Computed values

crystal & symmetry & theory & atomic volume [Å3/atom] \\
\hline
Cs$_{3}$HgF$_{6}$ & P2$_{1}$/c & r2SCAN & 23.5 \\